DFT results

## GeCl3(CN) system
VASP (PBE-MBD) results
lattice binding energy: 44.1 kJ mol⁻¹
molar volume Vm: 96.0 cm³/mol

## USn2Sb (P4/mmm)
r2SCAN meta-GGA results
heat of formation: -0.27 eV per atom